compound, symmetry, system, theory, remark, formation enthalpy [eV/atom], experiment
SnxY1−xTe (x = 0.5), Fm-3m, randomly mixed alloy, r2SCAN+rVV10, "The cell didn't keep the structure that is given, since its atoms moved up to 3.8 Å from their sites and it was strained by 8%, so its values are those of a distorted form", -0.96, -
FexY1−xPd3 (x = 0.25), Pm-3m, randomly mixed alloy, r2SCAN, -, -0.68, -
NixMg1−xTa2O6 (x = 0.333), P42/mnm, randomly mixed alloy, r2SCAN+U, -, -3.09, -
Fe5O7, Cm, -, r2SCAN+U, -, -1.54, -
(FexPd1−x)2MnAl (x = 0.25), I4/mmm, randomly mixed alloy, r2SCAN, -, -0.52, -
Li3O12P3Sb2, P21/c, -, r2SCAN, -, -2.20, -
C2CrTi, P63/mmc, -, r2SCAN, -, -0.43, -
WNiB, I4/mcm, randomly mixed alloy, r2SCAN, -, -0.13, -
Br7In4Y, C2/m, -, r2SCAN+rVV10, -, -1.16, -
Hf6N8Sc, Fm-3m, -, r2SCAN, -, -1.93, -
SrBi2Ta2O9, Cmc21, -, r2SCAN+rVV10, -, -2.54, -
LaxY1−xNbO4 (x = 0.75), C2/c, randomly mixed alloy, r2SCAN, -, -3.43, -
CaZn(CO3)2, R-3, -, r2SCAN, -, -2.00, -
GaMg2Pt5, Pbam, -, r2SCAN, -, -0.79, -
TeSeO4, Cc, -, r2SCAN, -, -0.90, -
ScxMg1−xSe (x = 0.233), Fm-3m, randomly mixed alloy, r2SCAN, -, -1.49, -
beta-monocalcium silicate, P-1, -, r2SCAN, -, -3.28, "formation enthalpy = -1631.5 kJ/mol (wollastonite, 298 K, assessed for consistency with phase equilibria)"
HfxY1−xIrGe (x = 0.25), Pnma, randomly mixed alloy, r2SCAN, -, -0.97, -
CuAlxGa1−xSe2 (x = 0.125), I-42d, randomly mixed alloy, r2SCAN, -, -0.60, -
MgxZn1−xSe (x = 0.378), F-43m, randomly mixed alloy, r2SCAN+rVV10, -, -1.05, -
C3GeTi4 MAX phase, -, -, r2SCAN, -, -0.96, -
TiNi0.75Cu0.25Si, Pnma, random alloy, r2SCAN, -, -0.79, -
InxAl1−xN (x = 0.75), P63mc, randomly mixed alloy, r2SCAN, -, -0.44, -
Sn0.489Ca0.511Te, Fm-3m, random alloy, r2SCAN+rVV10, -, -1.09, -